## ordered Hf0.5Zr2.5Cu5 (I4/mmm)
DFT-r2SCAN results
formation energy: -0.12 eV per atom

## CsNa2Bi (Pmmn)
DFT-PBEsol results
near-Fermi-level density of states (DOS, window half-width ≈ 0.4 eV): 0.390 states/eV per atom

## CaNi2Ga (P6_3/mmc), (10-10) surface, thickness t = 3.5 Å
DFT-PBEsol results
remark: doubtful
near-Fermi-level density of states (DOS, window half-width ≈ 0.2 eV): 0.883 states/eV per atom

## ordered Ga0.2Al0.8As0.4Sb0.6 (Cm), (0 1 0) surface, thickness t = 6.3 Å
MACE-MPA-0 (machine-learned potential) results
surface energy σ: 0.50 J/m²

## Ge6SiC (R3m), (11-20) surface, thickness t = 9.5 Å
DFT-PBEsol results
surface energy σ: 0.80 J/m²

## La6In2CN (Fm-3m)
LAK results
formation energy: -0.79 eV per atom

## calcium metastannate (R-3), Au atom occupying a Sn lattice site, 25% Au doping
EV93 results
net magnetic moment of the simulation cell (spin only): 0.997 Bohr magnetons
maximum atom-resolved spin moment: 0.351 Bohr magnetons

## ordered CdS0.5Se0.5 (Pmmn), (1 0 0) surface, thickness t = 9.7 Å
HISS results
E_vac − E_VBM: 5.52 eV

## Ga2AlP2Sb (Imm2)
DFT-PBEsol results
remark: doubtful
hole conductivity effective mass (directional harmonic mean): 0.183 m_e

## gallium orthoniobate (P2/c), (0 1 0) surface, thickness t = 11.1 Å
DFT-PBEsol results
E_vac − E_VBM: 7.39 eV

## CuTi2Si2 (C2/m)
PET-OMat-S (machine-learned potential) results
formation energy: -0.61 eV per atom

## RbAgF2 (R-3m), neutral Rb vacancy, 28-atom simulation cell
DFT-HSE06 results
calculated largest eigenvalue gap in the neighborhood of the Fermi level: 3.412 eV
calculated highest occupied to lowest unoccupied eigenvalue gap: 0.314 eV
net magnetic moment of the simulation cell (spin only): 1 Bohr magnetons
maximum atom-resolved spin moment: 0.121 Bohr magnetons